DFT results

Within PBEsol, L12 TiPt3 (fixed VPt3 cell) is found to have a mean distance to the nearest neighbour of 2.735 Å and a mean distance from the Ti site to its 12 nearest neighbours of 2.735 Å.